Simulation summary

## Al1 Sc1 Se4 Sr1 (P4/nbm, #125)
r2SCAN results
ΔH_f: -1.7 eV per atom

## ScB2YN4 (Pmm2)
optB88-vdW results
remark: doubtful: it includes the strain energy of another functional's geometry
ΔH_f: -0.9 eV per atom

## In3 La2 Pd4 Si1 (P-4m2, #115)
SevenNet-0 (machine-learned potential) results
ΔH_f: -0.7 eV per atom

## Au2 La1 Li1 Zn2 (C2/m, #12)
r2SCAN results
ΔH_f: -0.6 eV per atom

## ZnGa2O4 (Cmcm)
r2SCAN results
ΔH_f: -1.9 eV per atom

## Al1 Cu1 F6 Rb1 (P312, #149)
SevenNet-l3i5 (machine-learned potential) results
ΔH_f: -2.8 eV per atom

## Au1 Pd1 Sn4 (P4/mmm, #123)
MS-B86bl results
ΔH_f: -0.3 eV per atom

## Co1 Ga2 La1 (Cmcm, #63)
PET-OMat-S (machine-learned potential) results
ΔH_f: -0.5 eV per atom

## Hf2 Ni4 Si4 Zr1 (Immm, #71)
MACE-MPA-0 (machine-learned potential) results
ΔH_f: -0.9 eV per atom

## Al2 Fe1 Ir2 Mn1 Zr2 (P-4m2, #115)
r2SCAN+rVV10 results
remark: doubtful
ΔH_f: -0.6 eV per atom

## NbMoPtAl5 (Pmm2)
PBEsol results
ΔH_f: -0.5 eV per atom

## C2 Li1 O6 V1 (R-3, #148)
HSE06 results
remark: doubtful: it includes the strain energy of another functional's geometry
ΔH_f: -1.9 eV per atom

## Ir3 Nb4 Pt1 (P2/m, #10)
PET-MAD-S 1.6 (machine-learned potential) results
ΔH_f: -0.6 eV per atom

## FeCoIn (P3m1)
SOGGA11 results
remark: doubtful: it includes the strain energy of another functional's geometry
ΔH_f: 0.2 eV per atom

## As3 Be4 K1 (P4/mmm, #123)
AM05 results
ΔH_f: -0.2 eV per atom

## ordered In0.4Al0.6As0.6Sb0.4 (Imm2, #44)
PET-OMat-S (machine-learned potential) results
ΔH_f: -0.2 eV per atom

## Ge3 Ir1 Ni5 (Amm2, #38)
PBEsol results
ΔH_f: -0.3 eV per atom

## As4 Ca2 In2 Sr1 (P1, #1), P1-type ordering
PBEsol results
ΔH_f: -0.8 eV per atom

## Ba3 Bi2 C7 (I4/mmm, #139)
LDA results
remark: doubtful: it includes the strain energy of another functional's geometry
ΔH_f: 2.1 eV per atom

## N2 O5 Ti4 (I4cm, #108)
MACE-MPA-0 (machine-learned potential) results
ΔH_f: -2.6 eV per atom

## Pd2 Pt1 Se3 Te3 (P3m1, #156)
MACE-MPA-0 (machine-learned potential) results
ΔH_f: -0.4 eV per atom

## LiAgCrO4 (I-4)
RPA@r2SCAN results
ΔH_f: -1.5 eV per atom

## Ti5 V2 (R-3m, #166)
PET-OMat-S (machine-learned potential) results
ΔH_f: 0.1 eV per atom

## Cd4 Hg2 Se1 Te5 (Cm, #8)
PBEsol results
ΔH_f: -0.3 eV per atom